Computed values

| formula | symmetry | system | theory | remark | result |
|---|---|---|---|---|---|
| TbPtP | P-6m2 | (11-20) face, slab thickness = 4.1 Å | PBEsol+SOC | - | work function 3.99 eV |
| Rh2NiGa3 | P4/mmm | Al substituting for Ga (14-fold site), 1 in 12 | HSE06 | doubtful: it includes the strain energy of another functional's geometry | substitution energy -0.73 eV |
| Pt2TiPdSiGe | P4mm | - | PBEsol | - | density of states within about 0.4 eV of the Fermi level 0.671 states/eV per atom; energy of mixing from Pt2Pd2SiGe and Pt2Ti2SiGe in the P4mm structure 118.3 meV/atom |
| K5AuI4 | I4/mmm | - | r2SCAN | - | formation energy -1.50 eV/atom |
| Ge8S3Se4Te | Pm | - | r²SCAN+rVV10 | - | lattice constant a 9.025 Å; lattice constant b 3.775 Å; lattice constant c 10.98 Å |
| Tl5F3Br2 | C2/m | S substituting for Br, 16.7% S | PBEsol | doubtful: the moment doesn't fit the electron count, so bands are partly filled on this k-mesh | net spin moment of the cell 0.833 μB; largest spin moment on one atom 0.309 μB |
| ZrOsAs | P31m | - | r2SCAN | doubtful: the cell's symmetry or starting geometry may have kept it from a lower structure | density of states within about 0.4 eV of the Fermi level 0.458 states/eV per atom |
| Mg5Pt2 | P-1 | neutral Mg monovacancy (next to 8 Mg and 4 Pt), supercell size: 28 atoms, chemical potential limit: Pt-rich | MACE-MPA-0 (machine-learned potential) | - | formation energy 0.53 eV |
| Fr4RbBr5 | Immm | (100) face, slab thickness = 7.7 Å | HSE06 | - | ionization energy 5.88 eV |
| Pt2PdIn4 | R-3m | (10-11) surface, 10.8 Å film | PET-OMAD-S (machine-learned potential) | - | surface energy 0.84 J/m2 |
| Cu2Te2O5Cl2 | P-4 | Br substituting for Cl, 1 out of 8 | HSE06 | not the ground state | substitution energy 0.33 eV |
| K3ZnF6 | I4/m | Sr substituting for K (8-fold site), 1 out of 9 | HSE06 | - | density of states within about 0.4 eV of the Fermi level 0.388 states/eV per atom |